DFT results

Formula, System, Method, Remark, Result
BF on the (0001) surface of ruthenium, -, rev-vdW-DF2, -, nearest-neighbour B_ads–Ru_surf distance 2.15 Å; d_B–F of the adsorbed species 1.32 Å
BH3 on clean RuAl(110), "undissociated, 1.00 molecules/nm²", rev-vdW-DF2, "partly dissociated, with a bond stretched by over 18%", "shortest interfacial B-Ru bond, adsorbate B to substrate Ru 2.19 Å"